First-principles data

Q: What does PBE+D3(BJ) give for an atomically thin sheet of MoVS4 (#51) (N = 2 layers)?
A: The mean distance to the nearest neighbour is 2.353 Å, the height between the outermost atoms is 8.983 Å and the mean spacing of the layers is 5.910 Å.

Task: estimate the PBEsol result for the (0 0 1) surface of FeSi-type cobalt monosilicide (d_slab = 8.8 Å).
Answer: mean distance to the nearest neighbour 2.288 Å, distance between the film's outermost nuclei 7.276 Å and shortest distance between two atoms 2.266 Å